{"compound": "intermetallic MgZnBi", "system": "nanosheet", "method": "WC", "calculated gap between filled and empty levels [eV]": 0.000}
{"compound": "W2S3Se", "space_group": "P3m1", "system": "neutral H interstitial, 24-atom cell", "method": "rev-vdW-DF2", "calculated gap between filled and empty levels [eV]": 0.000}
{"compound": "cubic potassium chromium hydride K3CrH6", "space_group": "Fm-3m, No. 225", "system": "neutral native chromium interstitial, 40-atom cell", "method": "HSE06", "calculated gap between filled and empty levels [eV]": 0.890, "net spin moment of the cell [μB]": 18, "largest spin moment on one atom [μB]": 3.184}
{"compound": "Al4P2AsSb", "space_group": "I-4", "system": "Se substituting for P (site 1 of 2), 1 in 8", "method": "DD-RSH-CAM", "calculated gap between filled and empty levels [eV]": 0.000}
{"compound": "monoclinic ZrSnS3Se", "space_group": "C2/m, No. 12", "system": "substitutional lead impurity at the tin site (next to 4 S and 2 Se), 1 in 4", "method": "LAK", "calculated gap between filled and empty levels [eV]": 0.000}
{"compound": "monoclinic Ag2CdSnSSe3", "space_group": "Cm, No. 8", "system": "substitutional tellurium impurity at the selenium site (site 2 of 2), 1 in 12", "method": "HISS+SOC", "calculated gap between filled and empty levels [eV]": 1.023}
{"compound": "stannite Cu2ZnGeSe4", "system": "substitutional lithium impurity at the germanium site, 1 in 4", "method": "HSE06", "remark": "doubtful: a missing or small moment may come from starting with too little spin, or none", "calculated gap between filled and empty levels [eV]": 0.000}
{"compound": "hexagonal magnesium molybdenum nitride MgMoN2", "space_group": "P63/mmc, No. 194", "system": "substitutional fluorine impurity at the nitrogen site, 1 in 16", "method": "HSE06", "calculated gap between filled and empty levels [eV]": 0.000}
{"compound": "triclinic potassium bismuth oxide K3BiO4", "space_group": "P-1, No. 2", "system": "neutral vacant potassium site (site 1 of 3), 32-atom cell", "method": "r2SCAN", "calculated gap between filled and empty levels [eV]": 0.545}
{"compound": "cubic barium zirconium titanium oxide Ba2ZrTiO6", "space_group": "Fm-3m, No. 225", "system": "substitutional vanadium impurity at the titanium site, 1 in 4", "method": "HSE06", "calculated gap between filled and empty levels [eV]": 2.066, "net spin moment of the cell [μB]": 1, "largest spin moment on one atom [μB]": 0.976}
{"compound": "trigonal Ga5AlAs4Sb2", "space_group": "P3m1, No. 156", "system": "substitutional bismuth impurity at the antimony site (next to 4 Ga), 1 in 8", "method": "BEEF-vdW", "calculated gap between filled and empty levels [eV]": 0.000}
{"compound": "antiperovskite Sr3SnO", "system": "substitutional lutetium impurity at the strontium site, 8.33% Lu", "method": "LDA", "calculated gap between filled and empty levels [eV]": 0.000}
{"compound": "rhombohedral cadmium mercury selenide Cd5HgSe6", "space_group": "R3, No. 146", "system": "substitutional bismuth impurity at the selenium site (site 3 of 4), 1 in 12", "method": "DD-RSH-CAM", "remark": "doubtful: a hybrid seldom loses a moment, so this one has probably kept a false state from its start", "calculated gap between filled and empty levels [eV]": 0.000, "net spin moment of the cell [μB]": 0.000, "largest spin moment on one atom [μB]": 0.000}
{"compound": "tetragonal Al2CS", "space_group": "P-4m2, No. 115", "system": "substitutional mercury impurity at the aluminum site, 1 in 16", "method": "HSEsol", "calculated gap between filled and empty levels [eV]": 0.641, "net spin moment of the cell [μB]": 0.998, "largest spin moment on one atom [μB]": 0.173}
{"compound": "Si11C", "space_group": "Pmm2", "system": "neutral Si vacancy (site 7 of 7), 48-atom cell", "method": "PBEsol", "calculated gap between filled and empty levels [eV]": 0.000}
{"compound": "hexagonal intermetallic SrAuBi", "space_group": "P63/mmc, No. 194", "method": "HSE06", "calculated gap between filled and empty levels [eV]": 0.066}
{"compound": "orthorhombic BaUSi2O8", "space_group": "Cmcm, No. 63", "system": "neutral native oxygen interstitial, 24-atom cell", "method": "DD-r2SCANH", "calculated gap between filled and empty levels [eV]": 2.987, "largest spin moment on one atom [μB]": 1.439}
{"compound": "trigonal Ga6NP5", "space_group": "P3m1, No. 156", "system": "neutral vacant gallium site (site 2 of 6), 48-atom cell", "method": "PBEsol", "calculated gap between filled and empty levels [eV]": 0.000}
{"compound": "monoclinic InGaAsSb", "space_group": "Cm, No. 8", "system": "neutral antisite indium on the gallium sublattice (site 1 of 3), 36-atom cell", "method": "LDA", "calculated gap between filled and empty levels [eV]": 0.000}
{"compound": "tetragonal magnesium cadmium zinc sulfide Mg2CdZnS4", "space_group": "I-42m, No. 121", "system": "substitutional bismuth impurity at the cadmium site, 1 in 4", "method": "HSE06", "calculated gap between filled and empty levels [eV]": 0.000}
{"compound": "orthorhombic CuGeO3", "space_group": "Pmma, No. 51", "system": "substitutional boron impurity at the germanium site, 1 in 8", "method": "LDA", "remark": "not the ground state", "calculated gap between filled and empty levels [eV]": 0.000}
{"compound": "Ga7As6Sb", "space_group": "Cm", "system": "Si substituting for As (site 1 of 3), 1 in 12", "method": "vdW-DF3-opt2", "calculated gap between filled and empty levels [eV]": 0.000}
{"compound": "CaTi2O4-type MgCr2O4", "system": "neutral vacant oxygen site (next to 3 Cr and 2 Mg), 42-atom cell", "method": "PBEsol", "remark": "not the ground state", "calculated gap between filled and empty levels [eV]": 0.078}
{"compound": "MgCu2SiS4", "space_group": "Pmn21", "system": "Cl substituting for S (site 2 of 3), 1 in 16", "method": "PBEsol", "calculated gap between filled and empty levels [eV]": 0.404}